{"formula": "a-Ge15Sb12Te26Se47 (at.%)", "xc": "r²SCAN+rVV10", "remark": "a learned potential made the glass; this method failed its lab check; its conductivities tend to be low", "Allen-Feldman thermal conductivity at 100 K [W/(m·K)]": 0.124, "Allen-Feldman thermal conductivity at 150 K [W/(m·K)]": 0.129, "Allen-Feldman thermal conductivity at 200 K [W/(m·K)]": 0.132, "Allen-Feldman thermal conductivity at 250 K [W/(m·K)]": 0.133, "Allen-Feldman thermal conductivity at 400 K [W/(m·K)]": 0.134, "Allen-Feldman thermal conductivity at 500 K [W/(m·K)]": 0.134}
{"formula": "a-(SiO2)0.895(Li2O)0.066(B2O3)0.039", "xc": "r²SCAN+rVV10", "remark": "a learned potential made the glass; this method failed its lab check; its conductivities tend to be low", "Allen-Feldman thermal conductivity at 600 K [W/(m·K)]": 1.14}
{"formula": "a-Ge13Si18Te22Se47 (at.%)", "xc": "r²SCAN+rVV10", "remark": "a learned potential made the glass; this method failed its lab check; its conductivities tend to be low", "Allen-Feldman thermal conductivity at 100 K [W/(m·K)]": 0.123, "Allen-Feldman thermal conductivity at 150 K [W/(m·K)]": 0.131, "Allen-Feldman thermal conductivity at 200 K [W/(m·K)]": 0.135, "Allen-Feldman thermal conductivity at 250 K [W/(m·K)]": 0.137, "Allen-Feldman thermal conductivity at 400 K [W/(m·K)]": 0.140, "Allen-Feldman thermal conductivity at 500 K [W/(m·K)]": 0.141}
{"formula": "a-(HfO2)0.48(BaO)0.4(TiO2)0.12", "xc": "r²SCAN+rVV10", "remark": "a learned potential made the glass; this method failed its lab check; its conductivities tend to be low", "Allen-Feldman thermal conductivity at 600 K [W/(m·K)]": 0.647}